Ca1 S10 Sc8 Si1 [P1]; r2SCAN; atomic volume: 20.3 A^3/atom
Cd1 F6 Zn2 [P4₂/mnm]; r2SCAN; G-modulus: 29 GPa; Young modulus: 79 GPa
Cs3 Hf12 N16 [P-6]; r2SCAN+rVV10; crystallographic density Dx: 10.09 g cm⁻³; energy relative to competing phases: 61 meV atom⁻¹; cohesive energy: 6.84 eV atom⁻¹; density of states at the Fermi energy: 0.08 per eV per atom
Gd1 In17 S9 Se9 [P3m1]; HSE06; calculated band gap: 1.19 eV
Mn4As3Te [Cmmm]; r2SCAN; largest site-resolved magnetic moment: 4.11 Bohr magnetons; μ0M: 1.26 T; unsigned degree of spin polarisation at EF: 63 %; magnetic energy difference ΔE = E_other − EFM (lowest-energy other order): 21 meV per magnetic atom
As3 In1 O9 [P-6c2]; r2SCAN; atomic volume: 17.1 A^3/atom
Nb1 S2 Se2 [C2/m]; HSE06; calculated direct gap Eg^dir: 1.70 eV
potarite (PdHg) [P4/mmm], (101) surface; PET-MAD, on structures that it relaxed and DFT didn't (remark: on (101), nearest to Pd); dissociative adsorption barrier of gas-phase H₂O (MLIP, on MLIP-relaxed structures): 1.26 eV; activation energy for H₂O* dissociation (ML potential energies and geometries): 1.48 eV; transition-state energy for H₂O dissociation (MLIP energies and geometries): 1.26 eV; machine-learned force field (MLFF) energy of side-by-side H₂O dissociation products at MLFF-optimized geometries: 0.73 eV
Mn1 Si1 Th1 [Pnma]; SCAN; magnetization M: 0.00 Bohr magnetons per atom
As2 Fe1 O4 [P4₂/mbc]; r2SCAN+U+rVV10; largest site-resolved magnetic moment: 3.43 Bohr magnetons; μ0M: 0.00 T; magnetic energy difference ΔE = E_other − EFM (lowest-energy other order): -37 meV per magnetic atom
Cl2 In1 Tl1 [Fm-3m]; r2SCAN+rVV10; magnetization M: 0.00 Bohr magnetons per atom
Al1 Au1 Pd6 [P4/mmm]; r2SCAN; atomic volume: 15.0 A^3/atom
N1 Ni3 Pt1 [Pm-3m]; r2SCAN; crystallographic density Dx: 11.86 g cm⁻³; energy relative to competing phases: 41 meV atom⁻¹; density of states at the Fermi energy: 1.09 per eV per atom
As4 In4 Mg1 Te1 [C2/m]; r2SCAN+rVV10; crystallographic density Dx: 5.22 g cm⁻³; cohesive energy: 3.10 eV atom⁻¹; density of states at the Fermi energy: 0.16 per eV per atom
CsKNa2Li12Si4O16 [I4/m]; r2SCAN; atomic volume: 10.7 A^3/atom
Mg1 O4 Se1 Th2 [P4/mmm]; r2SCAN; atomic volume: 16.8 A^3/atom
Al1 C3 Ti2 W2 [P6₃/mmc]; r2SCAN; G-modulus: 153 GPa; Young modulus: 382 GPa
Cs2 Cu2 S4 Th1 [Pbam], (110) surface; r2SCAN; surface energy γ: 0.21 J/m²
TaNbRe2 [Fm-3m]; r2SCAN; magnetization M: 0.00 Bohr magnetons per atom
HfPd7 [Fm-3m], (100) surface; r2SCAN; surface energy γ: 1.80 J/m²
trinickel phosphide [I-4]; r2SCAN; G-modulus: 63 GPa; Young modulus: 173 GPa
Ba3YPd4 [P21/m]; r2SCAN; G-modulus: 16 GPa; Young modulus: 41 GPa
Ba2 Li1 Mg4 O24 P4 Tl1 W2 [R3]; r2SCAN+rVV10; magnetization M: 0.00 Bohr magnetons per atom
Cu2 Ni3 [C2/m], (100) surface; RPBE (remark: on the NiCu side of (100), next to Ni); Ea(H₂O(g) dissociative adsorption, RPBE): 0.65 eV; RPBE activation energy for H₂O* dissociation: 0.80 eV; ETS for H₂O dissociation in RPBE: 0.65 eV; E_ads(dissociated H₂O, adjacent fragments, RPBE): -0.27 eV
ordered Na₃Sb₀.₅P₀.₅ [I4₁/amd]; HSE06; calculated direct gap Eg^dir: 1.23 eV; calculated band gap with SOC: 1.13 eV
Bi7 Se11 [P-3m1]; r2SCAN+rVV10; atomic volume: 28.9 A^3/atom
Hf2 O3 Se1 [P2₁/c]; r2SCAN; G-modulus: 77 GPa; Young modulus: 194 GPa
chromium diphosphide [C2/m], (20-1) surface; RPBE; RPBE adsorption energy of O: 0.63 eV; RPBE adsorption energy of C: 2.74 eV; difference in energy of adsorption (C minus O) at the GGA-RPBE level: 2.11 eV
TaAlSi38C40 [Pmm2], C vacancy; the study of a defect in DD-RSH-CAM (with r2SCAN+rVV10's lattice and size correction); depth of the defect donor level below the conduction band edge (DD-RSH-CAM functional): 0.98 eV; defect acceptor level above the VBM (DD-RSH-CAM): 2.24 eV; separation of the deepest V_C level from EV or EC, whichever is closer (DD-RSH-CAM): 0.98 eV
As3 Cs5 O10 [C2]; HSE06; calculated band gap: 5.31 eV
Mg5 Pd1 Rh2 [Immm]; r2SCAN; atomic volume: 16.1 A^3/atom
scandium oxysulfide [P2₁/m]; r2SCAN; enthalpy of formation: -3.28 eV atom⁻¹; vs experiment: Sc2O2S (hexagonal, P63/mmc): formation enthalpy = -1828 kJ/mol, or -3.789 eV/atom (298 K)